Al8SbAs7 (F-43m), N on As's site, an ordered alloy, on the 24g site with 4 Al neighbours at a mean 2.47 Å by r2SCAN → Bader charge on N for defect charge state q = 0 -2.45 e